DFT results

[HISS] O-vacancy defect near the interface of an amorphous ZrO2 film on amorphous Al2O3, 0.1 Å from interface 1 in a-Al2O3, coordinated by 1 Al and 2 Zr (remark: one site in one model; the glass itself may hold the carrier; the defect moves or rebonds away from this site; a lower structure may be missing; the same calculation in HSE06 missed its lab check): transition level above valence band of amorphous ZrO2 (+2/+1) = 5.09 eV